Simulation summary

MoReB2 in I41md was studied in MACE-MPA-0 (machine-learned potential), where its formation energy equals -0.32 eV per atom.

Within PET-OMat-S (machine-learned potential), Ga₂BAsSb₂ in Imm2, No. 44 is found to have a formation energy of 0.10 eV per atom.